Simulation summary

CdSn2ZnO4 (Imm2), at 3 GPa by LDA (remark: doubtful) -> hole eff. mass (directional harmonic avg.) 0.321 m0
Mg5ZnO6 (#65), at 2.5 gigapascals by optB88-vdW -> hole eff. mass (directional harmonic avg.) 0.846 m0
Lu2ScAlO6 (I4/m) by revPBE (remark: doubtful) -> hole eff. mass (directional harmonic avg.) 1.095 m0
ZrTiO4 (Pc), on the lattice of HfZrO4 by SCAN (remark: doubtful) -> hole eff. mass (directional harmonic avg.) 1.639 m0
K3Cl2I (#187), at 8 gigapascals by GGA-PBE -> hole eff. mass (directional harmonic avg.) 0.709 m0
21R-SiC, (11-20)-plane biaxial strain: +1.5% by GFN1-xTB (tight binding) -> hole eff. mass (directional harmonic avg.) 0.957 m0, E(ε) − E(0) 7.039 meV per atom, mean in-plane stress (negative in compression) 6.552 GPa; vs lab value: unstrained SiC (4H, P63mc): hole mass 1 m_e (density-of-states)
lonsdaleite (C) (#194), (0001)-plane biaxial strain: +1% by SCC-DFTB (tight binding) -> hole eff. mass (directional harmonic avg.) 0.565 m0, E(ε) − E(0) 5.138 meV per atom, mean in-plane stress (negative in compression) 14.21 GPa; vs lab value: C (diamond, Fd-3m): hole mass 1.1 m_e (single crystal, effective mass from Hall data, natural p-type, Hall measurements)
Ga5AlAs6 (#8) by LDA -> hole eff. mass (directional harmonic avg.) 0.062 m0
GaB2N3 (#12) by r²SCAN+rVV10 (remark: doubtful) -> hole eff. mass (directional harmonic avg.) 0.794 m0
Sb2SSeTe (#160), (0001)-plane biaxial strain: -0.75% by revPBE+D3(BJ) (remark: doubtful) -> hole eff. mass (directional harmonic avg.) 0.311 m0
ScInAlGaO6 (#146), (0001)-plane biaxial strain: -2.25% by GGA-PBEsol (remark: doubtful) -> hole eff. mass (directional harmonic avg.) 2.008 m0, mean in-plane stress (negative in compression) -9.664 GPa
PbMgFeH6 (#216), at 4 gigapascals by revPBE -> hole eff. mass (directional harmonic avg.) 2.699 m0
Be2Zn2S3Se (P3m1) by LDA -> hole eff. mass (directional harmonic avg.) 0.392 m0
Ge3N4 (#227), with the lattice vectors of Si3N4 by GLLB-SC -> hole eff. mass (directional harmonic avg.) 0.887 m0
In2Al4P3As3 (#8) by WC -> hole eff. mass (directional harmonic avg.) 0.233 m0
LiIn3As2Se2 (P-4m2) by RPBE -> hole eff. mass (directional harmonic avg.) 0.172 m0
In2GeSiO7 (#8) by revPBE (remark: doubtful) -> hole eff. mass (directional harmonic avg.) 2.474 m0
cubic PbTiO3 (Pm-3m) by GGA-PBE -> hole eff. mass (directional harmonic avg.) 0.448 m0, Hill shear modulus 91.02 GPa, polycrystalline Young's modulus (Hill) 232.2 GPa, stiffness matrix element C11 282.5 GPa, stiffness matrix element C12 117.4 GPa; vs lab value: C11 234 GPa (cubic paraelectric, 783 K); PbTiO3 (P4mm): Young's modulus 81 GPa (298 K)
BaSnP2O8 (C2/m), -4.5% uniaxial strain along [010] by r²SCAN (remark: doubtful) -> hole eff. mass (directional harmonic avg.) 1.946 m0
GeTiO3, two-dimensional (2D) nanosheet by PBEsol+U (remark: doubtful) -> hole eff. mass (directional harmonic avg.) 1.096 m0
LuNbP2I2 (Pm) by PBE+D3(BJ) -> hole eff. mass (directional harmonic avg.) 0.961 m0
Na3SbO4 (#218), (111)-plane biaxial strain: +2% by GGA-PBEsol -> hole eff. mass (directional harmonic avg.) 3.178 m0, E(ε) − E(0) 1.059 meV per atom, mean in-plane stress (negative in compression) 0.585 GPa
Tl2CdSnTe4 (I-42m), -1.5% uniaxial strain along [110] by LDA (remark: doubtful: the gap is so narrow that the bands may be inverted) -> hole eff. mass (directional harmonic avg.) 0.421 m0
elpasolite (K2NaAlF6), (111)-plane biaxial strain: -1% by PBE+D3(BJ) (remark: doubtful) -> hole eff. mass (directional harmonic avg.) 3.595 m0
ordered In1.5Ga0.5O3 (#146) by GGA-PBEsol (remark: doubtful) -> hole eff. mass (directional harmonic avg.) 1.701 m0
ordered PbHf0.5Ti0.5O3 (#225), +2.4% [110] uniaxial strain by LDA+U (remark: doubtful) -> hole eff. mass (directional harmonic avg.) 0.443 m0
ordered Hf0.5Ti0.5O2 (#12), +1.5% [010] uniaxial strain by GGA-PBE -> hole eff. mass (directional harmonic avg.) 1.924 m0, E(ε) − E(0) 2.046 meV per atom, tension-positive uniaxial stress 3.405 GPa
ordered PbZr0.5Hf0.5O3 (#8) by GGA-PBEsol (remark: doubtful) -> hole eff. mass (directional harmonic avg.) 0.925 m0
BAl5P6 (#8) by PBE+D3(BJ) -> hole eff. mass (directional harmonic avg.) 0.409 m0
Mo2SSe3 (P3m1), +2% biaxial strain in the (0001) plane, other dimensions held by rSCAN -> hole eff. mass (directional harmonic avg.) 0.804 m0
Ga5AlSb6 (#156), at 4.5 gigapascals by r²SCAN -> hole eff. mass (directional harmonic avg.) 0.115 m0
TaNb2AsO10 (#6), -1% [010] uniaxial strain by GGA-PBEsol (remark: doubtful: the gap is so narrow that the bands may be inverted) -> hole eff. mass (directional harmonic avg.) 1.853 m0